{"compound": "Y2Pd3GaSi4", "space_group": "P-4m2", "method": "DFT-r2SCAN", "per-atom electron population of the occupied Ga(4p) states": 2.3, "centroid of the occupied Ga 4p PDOS (E_F = 0) [eV]": -4.73, "per-atom electron population of the occupied Si(3p) states": 2.9, "centroid of the occupied Si 3p PDOS (E_F = 0) [eV]": -3.85}